Cs2NaPu3O12 (space group R-3m)
functional: r2SCAN
absolute value of the spin moment μ$_{S}$ at the Pu site (SOC included): 0.95 μB
net spin magnetisation including spin-orbit coupling: 0.97 μB per formula unit